First-principles data

PET-MAD-S 1.6 (machine-learned potential) gives SrPbH6 (R-3, rhombohedral) a bulk modulus of 33 GPa.
r2SCAN meta-GGA gives HfZrIn6 (I4mm) a volume of 22 Å³/atom.
GGA-PBEsol predicts that MnAl3 (P42/mnm, tetragonal) has a computed band gap of 0.0 eV. In the lab, MnAl3 (phase not stated) shows a band gap of 0 eV (metallic, no gap).
PBEsol+DMFT gives Co3SiTe4 (I-42m, tetragonal) a largest lasting moment of a d shell in the paramagnet of 0.741 μB, a largest instantaneous moment of a d shell of 1.529 μB and a mass enhancement of the quasiparticles of 1.958.
GGA-PBEsol gives CoAgCu5 (R3m) an energy of formation of 0.1 eV/atom.
HSE06+D3 predicts that CdSnO2 (Imma) has a computed smallest direct gap of 1.434 eV.
r2SCAN meta-GGA predicts that Pd2Sn3 (P63/mmc, hexagonal) has a density of states within about 0.2 eV of the Fermi level of 0.311 states/eV per atom.
HSE06 hybrid DFT gives antifluorite Mg2Ge (Fm-3m, cubic) a computed smallest direct gap of 1.768 eV and a median energy of the optical transitions of 3.445 eV. Experiment gives it a smallest direct gap of 1.64 eV (antifluorite, E0 transition at k = 0, tentative assignment, electroreflectance).
HSE06 hybrid DFT gives BaPdGa6 (P4/mmm) (+2% biaxial strain in the (001) plane) a computed band gap of 0.0 eV.
r2SCAN meta-GGA gives HfZrSn2O8 (Pm, monoclinic) a volume of 12 Å³/atom.
r2SCAN meta-GGA gives Sr2ZrSnO6 (Pmm2, orthorhombic) (remark: doubtful) a hole mass (harmonic mean over directions) of 1.382 m_e.
GAM predicts that Cs2AuBi (Cmcm, orthorhombic) has a mean electron mass of 0.19 m_e.
GGA-PBEsol gives ZrFe2Sn (Fm-3m, cubic) (remark: without LO-TO splitting) a top optical phonon of 244 cm-1.
optB88-vdW gives CS14 (R-3m, rhombohedral) (P = 0.5 GPa) a hole mass (harmonic mean over directions) of 3.219 m_e.
r2SCAN meta-GGA predicts that NaGeBiTe3 (P3m1) has a volume of 31 Å³/atom.
r2SCAN meta-GGA gives TlSbF6 (R-3m) (started as C2/m) an elastic Debye temperature of 161.5 K.
PET-OMat-S (machine-learned potential) gives YRhC (P42/mmc, tetragonal) an elastic constant C44 of 38.04 GPa, a Poisson's ratio (Hill average) of 0.321, a longitudinal speed of sound in a polycrystal of 5.515 km/s, a transverse speed of sound in a polycrystal of 2.831 km/s and an elastic Debye temperature of 370.1 K.
GGA-PBEsol gives TiCoSi (Pnma, orthorhombic) (+2% [100] uniaxial strain) a density of states within about 0.4 eV of the Fermi level of 0.762 states/eV per atom, an energy relative to the unstrained cell of 3.389 meV/atom and a uniaxial stress, positive in tension of 4.622 GPa.
MACE-MPA-0 (machine-learned potential) predicts that CdCr2VO6 (R3, rhombohedral) (+1% [11-20] uniaxial strain) has a volume of 11 Å³/atom.
r2SCAN meta-GGA predicts that Rb2ZnSnTe4 (I-42m, tetragonal) (-1.5% [001] uniaxial strain) has a computed smallest direct gap of 1.380 eV.
r2SCAN meta-GGA gives Cd2Zn2Hg2S3Se3 (P1) (P1 order with 50% unlike pairs) a volume of 25 Å³/atom.
mBEEF gives ZrMnGe (P-62m) a net moment of 0.9 μB/atom.
HSE06+D3(BJ) predicts that Y2GeBr2 (P-3m1, trigonal) has a computed smallest direct gap of 0.979 eV.
GGA-PBEsol gives In7GaP2As6 (Pmm2, orthorhombic) (-1% (001) biaxial strain) an energy relative to the unstrained cell of 1.423 meV/atom and a mean in-plane stress, positive in tension of -0.837 GPa.